Compound & System & Functional & Remark & Result \\
\hline
4H-silicon carbide & copper atom occupying a silicon lattice site, Si(h) site, total magnetization 2 μ_B (q = +1) and 3 μ_B (q = 0) & HISS & the spin is unsure; this method missed its lab check & transition level above valence band (+1/0) 0.16 eV; transition level below conduction band (+1/0) 3.52 eV \\
Al$_{2}$O$_{3}$(0001) (α phase, clean surface) & F atom (bonded to Al of the surface; F-surface Al 1.64 Å) of reacted MoF6 (split into F4Mo (on Al and O) and 2 × F (on Al)), adsorbed at an areal density of 0.73/nm² & r2SCAN ΔSCF on r2SCAN+rVV10 geometries & not checked against measurements; other products may be lower & core-level F 1s binding-energy shift (relative to F bonded to Mo in gaseous MoF6) -3.70 eV; initial-state part of the F 1s shift (relative to F bonded to Mo in gaseous MoF6) -4.03 eV; final-state (screening) part of the F 1s shift (relative to F bonded to Mo in gaseous MoF6) 0.33 eV \\